According to HISS, an O vacancy near the interface of SiO2 on the (0001) and (000-1) faces of 4H-SiC (2.6 Å into the amorphous SiO2 from interface 2, the C face, (000-1), of 4H-SiC against SiO2, total charge 0, reaction: Si-Si + H2 → Si-H + H-Si) (remark: one path at one site in one model; not checked against measurements) has a forward barrier of 2.10 eV, a reverse barrier of 3.89 eV and a reaction energy (final less initial state) of -1.80 eV.
According to r²SCAN with HSE06 band edges, Sc on Si's site in α-quartz SiO2 (space group P3221) (in the growth that favours it most, with chemical potentials relative to the elements of -8.22 eV for Sc and -6.86 eV for Si) (remark: not converged with the cell's size; an unsure finite-size correction; not checked against measurements) has a formation energy with Fermi level at valence band top (charge +3) of 2.38 eV.
At the HSE06 on r²SCAN geometries level, a Ga atom (bonded to 4 O; 3.73 Å from the defect) at interstitial H (charge +1; as a hydroxyl; nearest metals Ga at 2.6 Å, In at 2.7 Å, In at 2.7 Å, Ga at 3.0 Å and Zn at 3.4 Å) in non-crystalline InGaZnO4 (remark: such values missed their lab check; a learned potential made the glass; includes a lasting rearrangement of the glass) shows a quadrupole coupling C_Q of ⁷¹Ga of 21.5 MHz.
According to optB88-vdW//rev-vdW-DF2, *HCOOH → *HCOO + *H on Ru(0001) predosed with chlorine to 5.9 atoms nm⁻² (cell cross-section 1.02 nm^2) (remark: the same calculation in rev-vdW-DF2 missed its lab check on clean surfaces' barriers) has an activation barrier from the adsorbed reactant of 0.42 eV, a reverse activation barrier from the separately adsorbed products of 1.07 eV and an energy of the transition state less that on the clean surface, both relative to the gas of 0.02 eV.
According to rev-vdW-DF2//r²SCAN+rVV10, the reaction In(CH3)3(g) → In(CH3)2* + CH3* (dissociative adsorption) at the two atoms of one dimer (bare As and bare As) on bare InAs(001)-β2(2×4) (upper dimer, 2.96 nm² supercell) (remark: r2SCAN+rVV10 missed its lab check on barriers; a barrierless path may exist) has an activation barrier (from the adsorbed state) of 1.01 eV, a transition-state energy (relative to the separated reactants) of 0.39 eV, a reverse barrier of 1.72 eV and an overall barrier (largest rise from any state to a later one) of 1.01 eV.
At the GGA-PBEsol level, P42/nmc Hf0.5Zr0.5O2 with Se replacing 1.56% of the anions (fully relaxed, single Hf16Zr16O63Se SQS) (remark: the same calculation in r2SCAN+rVV10 missed its lab check; the tetragonal cell is distorted, and is tetragonal only on average) shows a mean static permittivity (at fixed strain) of 56.4, a lowest principal static permittivity (at fixed strain) of 20.7, a middle principal static permittivity (at fixed strain) of 59.0 and a highest principal static permittivity (at fixed strain) of 89.5.
At the GGA-PBEsol level, the band of the antisymmetric N-H stretch of NH2 bonded to Hf (the lower in wavenumber of 2 such; one mode per cell) at the reacting site before the step N-HfCl(NH2)2* + NH3 → N-Hf(NH2)3* + HCl (earlier: HfCl4 binds at N-H and loses Cl as HCl, then NH3 replaces the grafted group's Cl with NH2, releasing HCl (twice)) on (0001)-oriented β-Si3N4 with 6.0 NH2 and 6.0 NH surface species per nm² (supercell cross-section 1.5 nm²) (remark: not checked against measurements) shows an infrared intensity (per cell, field normal to the surface) of 0.0 km/mol.
According to harmonic transition-state theory on RPBE//rev-vdW-DF2, SiH3CH3* dissociation into SiH2CH3* and H* on Si-terminated NbSi2(10-12) with 16.3 preadsorbed F atoms per nm² (cell cross-section 1.53 nm^2) (remark: the layer has a lower arrangement that the search missed; the surface itself rearranges; the layer rearranges into a higher form than its reference, and a lower one may exist; may include a further rebuilding of the surface) has a log10 of the reaction probability per collision from the gas (300 °C, if the layer doesn't block it) of -24.9.